Calculated properties

| formula | space group | system | method | remark | result |
|---|---|---|---|---|---|
| rutile cell of 8 TiO<sub>2</sub> formula units with 2 Ti replaced with Ga and 1 O atom removed | - | lowest-energy ordering identified, epitaxial (001) film strained biaxially by 0%, P1, parent rutile axes with a ≤ b, single-domain state at T = 0 K, strain held fixed | DFT-PBEsol | the same calculation in r2SCAN+rVV10 missed its lab check; functionals disagree on whether it's polar; the cell is polar, so this may be a frozen ferroelectric's response; r2SCAN+rVV10 missed a lab check of how strain shifts anatase's soft mode; undoped rutile TiO2 comes out much too soft | out-of-plane ΔP at 1 MV/cm (softer polarity) 5.24 μC/cm2; volumetric energy storage density (ESD) at 1 MV/cm across the film thickness in the softer bias polarity 2.62 J/cm³ |
| magnesium fluoride MgF<sub>2</sub> | P4<sub>2</sub>/mnm | (100) slab, rutile-type, F atom 1.81 Å beneath the top atom of a 18.4 Å slab with two fluorine-terminated surfaces, cut across a 0.49 Å interlayer gap, geometry optimized in the 1×1 cell | DFT-r2SCAN | - | vertical shift from the bulk lattice site (positive towards the vacuum) 0.08 Å; lateral displacement relative to the bulk-terminated position 0.10 Å; Bader effective charge Q -0.87 e; closest F-Mg contact 1.963 Å |
| H adatoms on the Si-terminated (011) surface of MnP-type RhSi (axes b < a < c) | - | surface cell area 1.58 nm² | optB88-vdW//rev-vdW-DF2 | not checked against measurements; lies above a mixture of thinner and denser layers in rev-vdW-DF2 | average formation energy per adsorbate with respect to H<sub>2</sub> gas, 2.5 adsorbates/nm² -0.29 eV; average formation energy per adsorbate with respect to H<sub>2</sub> gas, 5.1 adsorbates/nm² -0.30 eV |
| the gas-phase dissociative electron attachment e⁻ + SnH(CF3) → SnH⁻ + CF3 | - | - | PBE0-D3(BJ)//ωB97X-D3(BJ) | not checked against measurements | thermochemical onset at 0 K 1.01 eV |
| amorphous In-Ga oxide (In:Ga = 1:1) | - | O atom (bonded to 2 In and 1 Ga; 3.23 Å from the defect) at interstitial H (charge +1; as a hydroxyl; nearest metals Ga at 2.4 Å, In at 2.7 Å, In at 2.8 Å, Ga at 3.1 Å and Ga at 3.3 Å) | HSE06 on r2SCAN geometries | such values missed their lab check; a learned potential made the glass | ¹⁷O NMR quadrupolar coupling parameter C_Q 5.43 MHz |
| substrate-free HfO<sub>2</sub> film 5 cation layers thick, cut parallel to the (101) plane of the non-polar Pbcn crystal | - | indices defined for lattice constants 4.9, 5.7, 5.2 Å, nothing adsorbed | r2SCAN on r2SCAN+rVV10 geometries | not checked against measurements | specific surface energy (mean of both faces) 1.8 J m-2; ΔE<sub>tot</sub> w.r.t. the bulk P21/c phase 1005.1 meV per cation; parent-crystal ΔE vs. bulk monoclinic (P21/c) 92.7 meV per cation; unsigned vacuum potential jump ΔV<sub>vac</sub> between opposite faces 0.00 eV |
| clean Si(001)-(2×1) with one C substituted at the closest like top-layer site that is not bonded to the reaction site | - | reaction BH3(g) → BH2* + H* (dissociative adsorption) at the two atoms of one dimer (bare Si and bare Si), 2.36 nm² surface cell | r2SCAN+rVV10 | not checked against measurements | ΔE<sub>ads</sub> before reaction (negative if bound) -2.22 eV; energy change on going from the separated reactants to the product -2.18 eV |
| wurtzite AlN with 16.7% Lu on the cation sublattice | - | (0001)-oriented film at -1% biaxial strain, single Al<sub>40</sub>Lu<sub>8</sub>N<sub>48</sub> special quasirandom structure, lowest unconstrained polarization-switching path found for 48 formula units | DFT-PBEsol | not checked against measurements | polarisation switching barrier 74.3 meV per formula unit |
| pair of neutral Ba and Os atoms in vacuum | - | lowest of the calculated electronic states | scalar-relativistic r2SCAN | - | E<sub>HOMO</sub> at R = 1.5 Å -4.57 eV; E<sub>HOMO</sub> at R = 1.6 Å -3.95 eV; E<sub>HOMO</sub> at R = 1.8 Å -3.10 eV; E<sub>HOMO</sub> at R = 2 Å -3.55 eV; E<sub>HOMO</sub> at R = 2.2 Å -3.37 eV |
| tetragonal (P42/nmc) ZrO<sub>2</sub>:Ga with Ga at a cation-site fraction of 6.25% and compensating V_O at an O-site fraction of 1.56% | - | Zr<sub>30</sub>Ga<sub>2</sub>O<sub>63</sub> SQS supercell, one configuration, matched to the polar phase's (111) plane at 0% biaxial strain, own lowest-energy orientation | r2SCAN+rVV10 | - | mean Bader net atomic charge on gallium 1.98 e; mean Bader net atomic charge on zirconium 2.69 e; mean Bader net atomic charge on oxygen -1.34 e |
| the gas-phase ion-pair formation e⁻ + B(CF3)2 → B(CF3)⁻ + CF3⁺ + e⁻ | - | - | r2SCAN-D4//ωB97X-D3(BJ) | not checked against measurements | thermochemical onset at 0 K 11.28 eV |
| CuAu-ordered GaAlAs2 | P-4m2 | Zn on Ga's site, an ordered alloy | DFT-HSE06 | - | r<sub>min</sub>(Zn–As), charge state q = 0 2.44 Å; Zn displacement from the ideal lattice site, charge state 0 0.01 Å; r<sub>min</sub>(Zn–As), charge state q = -1 2.46 Å; Zn displacement from the ideal lattice site, charge state -1 0.01 Å |
| unsupported (010) thin film of brookite-phase TiO<sub>2</sub> with 3 cation layers | - | indices defined for lattice constants 9.2, 5.4, 5.1 Å, nothing adsorbed | r2SCAN+rVV10 | not checked against measurements | specific surface energy (mean of both faces) 1.2 J m-2; unsigned vacuum potential jump ΔV<sub>vac</sub> between opposite faces 0.00 eV |
| gaseous WCp2H2⁻ | - | doublet, anion of: bis(cyclopentadienyl)dihydridotungsten | ωB97X-D3(BJ) | the ion is at best metastable | H–W–H angle 76 deg |
| gas-phase reaction Y(NEtMe)3 → Y(NHMe)(NEtMe)2 + C2H4 | - | - | PBE0-D3(BJ) | not checked against measurements | molar enthalpy of reaction, Δ_rH_m, at 298 K 97.2 kJ mol⁻¹; entropy of reaction at 298 K and 1 bar 184 J/(mol K) |
| amorphous InGaZnO<sub>4</sub> | - | Ga atom (with a share of the trapped electrons; neighbours O at 1.84, 1.97 and 2.02 Å; nearest metal Zn at 2.58 Å; 1.48 Å from the defect) at an O vacancy holding one H (charge -1; as H on metal; the missing O was bonded to 1 In and 2 Ga; nearest metals Ga at 1.5 Å, Zn at 1.6 Å, Zn at 2.3 Å, Ga at 2.5 Å and Ga at 3.0 Å) | DFT-r2SCAN | such values missed their lab check; a learned potential made the glass; metals trap two of the electrons, and in HSE06 such forms are almost never as stable as charge +1 | ⁷¹Ga QCC (C_Q) -29.6 MHz; EFG asymmetry parameter η 0.56 |
| S substituting for Ti at the metastable form of the coincidence interface of C54 TiSi2(001) with N-terminated TiN(111) | - | substituting for Ti 2.1 Å from the interface plane, one solute atom per 1.38 nm², matched at 7:19 surface cells, rotated by 4.2°, TiN strained by -3.1% and -3.6%, with a the shortest axis and c the longest | DFT-r2SCAN | not checked against measurements; an idealized interface, with no sites tried inside the TiN; the clean interface may be only metastable; the solute relaxes over 1 Å off that site | impurity segregation energy with respect to a substitutional lattice site in bulk TiSi<sub>2</sub> (negative if bound) -2.05 eV |
| N_ad on W(110) | - | - | rev-vdW-DF2 | - | q<sub>ads</sub> (Bader) -1.29 e; Δφ on adsorption at 1.14 nm² per adsorbate 0.06 eV; highest harmonic vibrational frequency of the adsorbate 566 cm⁻¹ |
| rhombohedral LaAlO3 | R-3c | N on O's site next to a vacancy of La, charge +2, C1 symmetry | DFT-r2SCAN | the structure may be metastable in r2SCAN; further local modes may be missing | average N–O bond length over 2 bonds to the defect N 1.288 Å; total spin magnetic moment 0 Bohr magnetons |
| Ag in place of one Ir atom 1.8 Å below the Ir(100) surface | - | - | BEEF-vdW on rescaled rev-vdW-DF2 geometries | the same calculation in rev-vdW-DF2 missed its lab check on pure metals; the real surface reconstructs, unlike this one | substitution energy of Ag for Ir relative to bulk Ag and bulk Ir 1.77 eV; segregation energy relative to the equivalent site 3.8 Å below the surface (negative if this site is favored) 0.29 eV |
| In-Zn-O in the amorphous phase (In:Zn at. ratio 1:2) | - | O atom (neighbours Zn at 1.86 Å (which has 3 O), Zn at 1.90 Å (4 O), Zn at 1.94 Å (4 O); 3.28 Å from the defect) at an O vacancy (charge 0; the missing O was bonded to 1 In and 3 Zn; nearest metals In at 1.3 Å, Zn at 1.7 Å, Zn at 2.4 Å, Zn at 2.6 Å and Zn at 3.5 Å) | HSE06 on r2SCAN geometries | such values missed their lab check; a learned potential made the glass | ¹⁷O NMR quadrupolar coupling parameter C_Q 5.46 MHz; EFG asymmetry parameter η 0.60 |
| clean TiN(100) | - | reaction H2 → H* + H* (dissociative adsorption), 1.16 nm² surface cell | r2SCAN+rVV10 | this method missed its lab check on barriers | forward reaction barrier from the adsorbed state 0.86 eV; relative energy of the transition state (zero = separated reactants) 0.69 eV; reverse barrier 0.09 eV; overall energy barrier (largest rise from any state to a later one) 0.86 eV |
| polar orthorhombic (Pca21) Hf0.75Zr0.25O2 | - | stress-free, one quasi-random Hf24Zr8O64 cell | DFT-HSE06 | - | orientationally averaged static dielectric constant, clamped cell 21.7; ε<sub>11</sub>^S (static, a = long axis) 19.0; strain-clamped static dielectric constant ε<sub>bb</sub> 23.6; static relative permittivity ε<sub>r</sub> along the polar c-axis at constant strain 22.5 |
| quartz (SiO<sub>2</sub>) | P3<sub>2</sub>21 | N<sub>i</sub> center, M<sub>tot</sub> = 0 μ_B at q = -1, M<sub>tot</sub> = 1 μ_B at q = -2, metastable state at q = -1 | HISS | a lower electronic state was found; one charge is never the lowest (negative U); such values missed their lab check | relaxation energy in charge state -1, from the equilibrium geometry of charge state -2 3.31 eV |